Q: What does r²SCAN give for Y3MgN [Pmmm]?
A: The mean Bader charge (Y) is 1.09 e, the mean Bader charge (Mg) is -1.17 e and the mean Bader charge (N) is -2.09 e.

Task: estimate the r2SCAN+rVV10 result for triclinic C₂₀H₁₄O₁₀Zn [P1̄].
Answer: mean Bader charge (Zn) 1.46 e, mean Bader charge (H) 0.26 e, mean Bader charge (C) 0.37 e and mean Bader charge (O) -1.24 e

Task: estimate the r²SCAN result for La2RhGa2 [C2/m].
Answer: mean Bader charge (La) 1.23 e, mean Bader charge (Rh) -1.14 e and mean Bader charge (Ga) -0.66 e

Task: estimate the r²SCAN result for tetragonal AlAu₅Sr [I4̄m2].
Answer: mean Bader charge (Sr) 1.45 e, mean Bader charge (Au) -0.61 e and mean Bader charge (Al) 1.58 e

Q: What does r²SCAN give for orthorhombic Al₉Ni₄La₁₁ [Cmmm]?
A: The mean Bader charge (La) is 1.11 e, the mean Bader charge (Ni) is -1.23 e and the mean Bader charge (Al) is -0.82 e.

Q: What does r2SCAN+U give for orthorhombic AmMn₂Eu₃O₈ [Amm2]?
A: The mean Bader charge (Eu) is 1.81 e, the mean Bader charge (Mn) is 1.76 e, the mean Bader charge (Am) is 1.95 e and the mean Bader charge (O) is -1.36 e.

Q: What does r2SCAN+rVV10 give for monoclinic ReCu₃Cl₂F₆ [C2/m]?
A: The mean Bader charge (Cu) is 0.88 e, the mean Bader charge (Re) is 2.59 e, the mean Bader charge (Cl) is -0.55 e and the mean Bader charge (F) is -0.69 e.

Q: What does r²SCAN give for rhombohedral Fr₂HfB₂O₆ [R3̄m]?
A: The mean Bader charge (Fr) is 0.87 e, the mean Bader charge (Hf) is 2.80 e, the mean Bader charge (B) is 2.41 e and the mean Bader charge (O) is -1.56 e.

Task: estimate the r²SCAN result for tetragonal BeCoNpP₂ [I4̄m2].
Answer: mean Bader charge (Np) 1.48 e, mean Bader charge (Co) -0.08 e, mean Bader charge (Be) 1.61 e and mean Bader charge (P) -1.51 e

Q: What does r2SCAN+rVV10 give for rhombohedral La₈AsP₃Se₄ [R3̄m]?
A: The mean Bader charge (La) is 1.63 e, the mean Bader charge (As) is -1.78 e, the mean Bader charge (P) is -1.85 e and the mean Bader charge (Se) is -1.43 e.

Task: estimate the r²SCAN result for Ta4NbMo5 [P4/mmm].
Answer: mean Bader charge (Ta) 0.56 e, mean Bader charge (Nb) 0.58 e and mean Bader charge (Mo) -0.56 e

Task: estimate the r2SCAN+U result for triclinic SrZnFeP₂O₈ [P1̄].
Answer: mean Bader charge (Sr) 1.71 e, mean Bader charge (Zn) 1.41 e, mean Bader charge (Fe) 1.52 e, mean Bader charge (P) 3.87 e and mean Bader charge (O) -1.55 e

Task: estimate the r²SCAN result for Hf5BN4 [I4/m].
Answer: mean Bader charge (Hf) 2.01 e, mean Bader charge (B) -2.18 e and mean Bader charge (N) -1.96 e

Task: estimate the r²SCAN result for Co3Ni2Pd [C2/m].
Answer: mean Bader charge (Co) 0.20 e, mean Bader charge (Ni) -0.04 e and mean Bader charge (Pd) -0.51 e

Q: What does r²SCAN give for cubic AlAuPtTi [F4̄3m]?
A: The mean Bader charge (Ti) is 1.57 e, the mean Bader charge (Pt) is -1.94 e, the mean Bader charge (Au) is -1.44 e and the mean Bader charge (Al) is 1.81 e.

Q: What does r²SCAN give for monoclinic Sn₂IrSr [P2₁/m]?
A: The mean Bader charge (Sr) is 1.42 e, the mean Bader charge (Ir) is -1.47 e and the mean Bader charge (Sn) is 0.02 e.

Q: What does r2SCAN+U give for orthorhombic UCm₃O₇ [Cmcm]?
A: The mean Bader charge (U) is 2.78 e, the mean Bader charge (Cm) is 2.13 e and the mean Bader charge (O) is -1.31 e.

Task: estimate the r²SCAN result for tetragonal ordered MnCoNiIn₀.₅Al₀.₅ [P4̄m2].
Answer: mean Bader charge (Mn) 0.53 e, mean Bader charge (Co) -0.67 e, mean Bader charge (Ni) -0.88 e, mean Bader charge (In) 0.25 e and mean Bader charge (Al) 1.79 e

Task: estimate the r²SCAN result for tetragonal Ga₂Sc₅Te [I4/mcm].
Answer: mean Bader charge (Sc) 1.26 e, mean Bader charge (Ga) -2.08 e and mean Bader charge (Te) -1.92 e

Task: estimate the r²SCAN result for cubic cadmium peroxide.
Answer: mean Bader charge (Cd) 1.36 e and mean Bader charge (O) -0.68 e

Task: estimate the r²SCAN result for trigonal VMg₂Ac₃O₉ [P3̄m1].
Answer: mean Bader charge (Mg) 1.75 e, mean Bader charge (Ac) 2.28 e, mean Bader charge (V) 2.37 e and mean Bader charge (O) -1.41 e

Task: estimate the r²SCAN result for rhombohedral RhBiO₃ [R3c].
Answer: mean Bader charge (Bi) 1.96 e, mean Bader charge (Rh) 1.32 e and mean Bader charge (O) -1.09 e

Q: What does r²SCAN give for tetragonal Pd₂BaAsP [I4/mmm]?
A: The mean Bader charge (Ba) is 1.32 e, the mean Bader charge (Pd) is -0.25 e, the mean Bader charge (As) is -0.47 e and the mean Bader charge (P) is -0.35 e.

Q: What does r²SCAN give for tetragonal Sn₂Pd₇Zr [I4/mmm]?
A: The mean Bader charge (Zr) is 1.83 e, the mean Bader charge (Pd) is -0.47 e and the mean Bader charge (Sn) is 0.73 e.